Simulation summary

Hg<sub>4</sub>BeTe<sub>5</sub> (space group Cm) was studied in r2SCAN, where its lattice constant a equals 7.808 angstrom, its unit cell dimension b equals 4.539 angstrom, its length of lattice vector c equals 18.80 angstrom, its calculated density equals 7.294 g/cc, its ⟨d<sub>NN</sub>⟩ equals 2.720 angstrom and its average nearest-neighbor distance around Hg (CN = 4) equals 2.822 angstrom.

Zn<sub>2</sub>BaAsSb (1 0 0) (space group P4/nmm) (d<sub>slab</sub> = 9.7 Å) was studied in r2SCAN (remark: doubtful), where its mean density of states in a window of roughly ±0.2 eV centred on E<sub>F</sub> equals 0.299 states/eV per atom.

wurtzite InN (space group P63mc) was studied in HISS, where its theoretical largest energy gap near the Fermi level equals 1.355 eV and its theoretical ε(lowest unoccupied) − ε(highest occupied) equals 1.355 eV. When it is measured, the band gap is 0.7 eV (approximate).

SnAuPd (1 1 0) (space group I4mm) (d<sub>slab</sub> = 12.5 Å) was studied in HSE06, where its mean density of states in a window of roughly ±0.2 eV centred on E<sub>F</sub> equals 0.244 states/eV per atom.

Within PBEsol, ZnTi<sub>8</sub>Sb<sub>2</sub> (space group C2/m) is found to have a theoretical band-gap energy of 0.00 eV.

Within HSE06, Pd<sub>3</sub>Rh (1 0 0) (space group I4/mmm) (d<sub>slab</sub> = 3.9 Å) is found to have a theoretical band-gap energy of 0.00 eV.

Within r2SCAN, CuAuZr (1 0 0) (space group I4mm) (d<sub>slab</sub> = 5.1 Å) is found to have a ⟨d<sub>NN</sub>⟩ of 2.705 angstrom, a film thickness (nucleus to nucleus) of 3.424 angstrom and a shortest interatomic contact of 2.690 angstrom.

Au<sub>2</sub>Co<sub>3</sub>Ta<sub>2</sub> (space group R-3m) was studied in MACE-MPA-0 (machine-learned potential), where its formation energy per atom equals -0.09 eV/atom.

Within HSE06+D3, InGa4Al3Se8 (space group P3m1) is found to have a theoretical largest energy gap near the Fermi level of 1.905 eV and a theoretical ε(lowest unoccupied) − ε(highest occupied) of 1.905 eV.

ordered MnAl<sub>0.5</sub>Ga<sub>2.5</sub> (space group C222) was studied in HISS, where its theoretical band-gap energy equals 0.00 eV.

Within r2SCAN, AlGa<sub>2</sub>PAs<sub>2</sub> (0 1 0) (space group Imm2) (d<sub>slab</sub> = 4.0 Å) is found to have a surface energy γ of 0.66 J m⁻².

Within PBEsol, ordered RbCl<sub>0.8</sub>I<sub>0.2</sub> (1 0 0) (space group C2/m) (d<sub>slab</sub> = 13.7 Å) is found to have a surface energy γ of 0.24 J m⁻².